Task: estimate the DFT-PBE result for Rb₂FBr (space group P4/mbm, tetragonal).
Answer: calculated VBM–CBM gap 3.59 eV

Task: estimate the HSEsol result for ordered Zr₀.₈Hf₀.₂O₂ (space group R3̄m, rhombohedral) (-1% biaxial strain in the (0001) plane).
Answer: calculated VBM–CBM gap 5.03 eV

Q: What does DFT-PBE give for Cu2PbZrS4 (space group Pm)?
A: The calculated VBM–CBM gap is 0.27 eV.

Q: What does BLYP+D3 give for Mg₂Cd₂Zn₃O₇ (magnesium cadmium zinc oxide) (space group R3m, rhombohedral) (+2.4% biaxial strain in the (0001) plane, other dimensions held)?
A: The calculated VBM–CBM gap is 0.32 eV.

Task: estimate the HSE06@PBE result for SnSi3 (space group R3).
Answer: calculated VBM–CBM gap 0.79 eV

Q: What does DFT (LDA) give for TiIrO₄ (titanium iridium oxide) (space group Pmmm, orthorhombic)?
A: The calculated VBM–CBM gap is 0.00 eV.

Task: estimate the GW (G₀W₀@PBE) result for Al₆P₅As (space group P3m1, trigonal) (at 3 GPa).
Answer: calculated VBM–CBM gap 1.95 eV

Q: What does DFT-HSE06 give for calcium bromide chloride (space group P2/m, monoclinic) (-2.4% biaxial strain in the (001) plane)?
A: The calculated VBM–CBM gap is 6.18 eV.

Task: estimate the PW91 result for Sr₂TiSnO₆ (strontium titanium tin oxide) (space group Pmm2, orthorhombic).
Answer: calculated VBM–CBM gap 2.32 eV

Q: What does r2SCAN+rVV10 give for ordered Sn₀.₅Ge₀.₅O (space group P4/nmm, tetragonal) (+1.6% biaxial strain in the (001) plane, other dimensions held)?
A: The calculated VBM–CBM gap is 1.14 eV.

Q: What does DFT-r2SCAN give for an isolated sheet of tungsten disulphide?
A: The calculated VBM–CBM gap is 1.89 eV.

Task: estimate the DFT-r2SCAN result for Si8C7Ge (space group Pm) (+1.5% uniaxial strain along [001]).
Answer: calculated VBM–CBM gap 0.00 eV

Q: What does DFT-PBE give for Ta2O5 (space group Cmmm)?
A: The calculated VBM–CBM gap is 2.21 eV.
Measurements on Ta2O5 (phase not stated) find a band gap of 4.2 eV (300 K).

Task: estimate the rVV10 result for molysite (iron(III) chloride) (remark: not the ground state).
Answer: calculated VBM–CBM gap 0.36 eV

Q: What does AM05 give for Sc2S2Se (space group P-3m1)?
A: The calculated VBM–CBM gap is 1.11 eV.

Task: estimate the DFT-PBE result for monoclinic soda ash.
Answer: calculated VBM–CBM gap 4.10 eV

Q: What does DFT-PBEsol give for AuCs₂AsBr₆ (space group Fm3̄m, cubic)?
A: The calculated VBM–CBM gap is 0.00 eV.

Q: What does HSE06@PBE give for ordered Ge₁.₅Si₁.₅N₄ (space group Cc, monoclinic) (+1.5% biaxial strain in the (001) plane)?
A: The calculated VBM–CBM gap is 4.20 eV.

Task: estimate the LDA (VWN) result for ordered Sn₀.₆₂₅Si₀.₃₇₅ (space group P4̄3m, cubic).
Answer: calculated VBM–CBM gap 0.00 eV

Task: estimate the GW (G₀W₀@PBE) result for wurtzite silicon carbide (started as wurtzite).
Answer: calculated VBM–CBM gap 3.14 eV
As measured, it has a band gap of 3.33 eV (2H, indirect, exciton gap).

Task: estimate the HSE06@PBE result for LaYAl₂O₆ (lanthanum yttrium aluminum oxide) (space group Imm2, orthorhombic) (+1.5% biaxial strain in the (001) plane, other dimensions held).
Answer: calculated VBM–CBM gap 6.12 eV

Task: estimate the HSE06@PBE result for cubic CsGeCl3 (space group Pm-3m).
Answer: calculated VBM–CBM gap 1.39 eV

Q: What does DFT-PBE give for cubic cadmium sulphide (space group F4̄3m, cubic) (at 6 GPa)?
A: The calculated VBM–CBM gap is 1.17 eV.
When CdS (sphalerite, F-43m) at ambient pressure is measured, the band gap is 2.42 eV (298 K).

Q: What does DFT-PBE give for WTiO₄ (tungsten titanium oxide) (space group Cmmm, orthorhombic) (+2.25% uniaxial strain along [001])?
A: The calculated VBM–CBM gap is 0.00 eV.

Q: What does DFT-PBEsol give for ordered ZnS₀.₅Se₀.₅ (space group P4̄m2, tetragonal) (+2.25% biaxial strain in the (001) plane)?
A: The calculated VBM–CBM gap is 1.44 eV.

Task: estimate the DFT-PBE result for YScAlN3 (space group P3m1).
Answer: calculated VBM–CBM gap 0.36 eV

Task: estimate the DFT-r2SCAN result for VWS₂Se₂ (space group P6̄m2, hexagonal) (remark: doubtful: so small a gap may close between the k-points).
Answer: calculated VBM–CBM gap 0.04 eV

Q: What does HSE06@PBE give for 1T-HfSe2 (space group P-3m1) (+2% biaxial strain in the (0001) plane)?
A: The calculated VBM–CBM gap is 1.11 eV.
When unstrained HfSe2 (P-3m1) is measured, the band gap is 1.1 eV.

Q: What does DFT-PBE give for InC (space group Fm-3m) (on the lattice of InN)?
A: The calculated VBM–CBM gap is 0.00 eV.

Task: estimate the PBE0 result for epsilon-FeSi (space group P213).
Answer: calculated VBM–CBM gap 2.27 eV
In experiments on it, the band gap is 0.06 eV (cubic, approximate, below 100 K; gap closes at higher temperature).

Q: What does DFT (LDA) give for In2GaAs3 (space group P3m1) (on the lattice of In2GaP3) (remark: doubtful: the gap is so narrow that the bands may be crossed or inverted)?
A: The calculated VBM–CBM gap is 0.13 eV.

Task: estimate the DFT (LDA) result for an isolated sheet of In₂SbAsSe₃Te₃.
Answer: calculated VBM–CBM gap 0.39 eV